| Compound | Symmetry | Theory | Result |
|---|---|---|---|
| LaW8O24 | I4/mmm | r²SCAN+U | average Bader charge of La 2.18 e; average Bader charge of W 3.17 e; average Bader charge of O -1.15 e |
| C22H18Cl4O4 | #12 | r²SCAN+rVV10 | average Bader charge of C 0.16 e; average Bader charge of H 0.10 e; average Bader charge of O -1.19 e; average Bader charge of Cl -0.17 e |
| K2MnCr2S6 | #12 | DFT-r2SCAN | average Bader charge of K 0.82 e; average Bader charge of Mn 1.38 e; average Bader charge of Cr 1.42 e; average Bader charge of S -0.98 e |
| Ba6N3ClF2 | P-3m1 | r²SCAN+rVV10 | average Bader charge of Ba 1.37 e; average Bader charge of N -1.85 e; average Bader charge of Cl -0.85 e; average Bader charge of F -0.90 e |
| Sr4N2Br | #166 | r²SCAN+rVV10 | average Bader charge of Sr 1.22 e; average Bader charge of N -2.01 e; average Bader charge of Br -0.84 e |
| Zr4Pd2In5 | #10 | DFT-r2SCAN | average Bader charge of Zr 1.31 e; average Bader charge of Pd -1.30 e; average Bader charge of In -0.52 e |
| FeV3O8 | #5 | r²SCAN+U | average Bader charge of Fe 1.92 e; average Bader charge of V 2.24 e; average Bader charge of O -1.08 e |
| Tb5Ge3C | #193 | DFT-r2SCAN | average Bader charge of Tb 1.52 e; average Bader charge of Ge -1.86 e; average Bader charge of C -2.01 e |
| Li5Mg7 | #12 | DFT-r2SCAN | average Bader charge of Li 0.84 e; average Bader charge of Mg -0.60 e |
| zinc blende AlP | - | DFT-r2SCAN | average Bader charge of Al 2.19 e; average Bader charge of P -2.19 e |
| ZrWB2 | #38 | DFT-r2SCAN | average Bader charge of Zr 1.57 e; average Bader charge of W 0.35 e; average Bader charge of B -0.96 e |
| Ca6Sb3As | #14 | r²SCAN+rVV10 | average Bader charge of Ca 1.41 e; average Bader charge of Sb -2.11 e; average Bader charge of As -2.14 e |